Computed values

Formula	Space group	Case	Theory	Result
Fe₂Ti₄As₃	-	slab model of the (010) surface, about 11 Å thick ({10-10} on the underlying hexagonal axes), with Nb for the outermost Ti	r²SCAN	WF 4.02 eV
ZnCuAs (11-20) surface	No. 186	4.1 Å film	HSE06	calculated E_gap 0.62 eV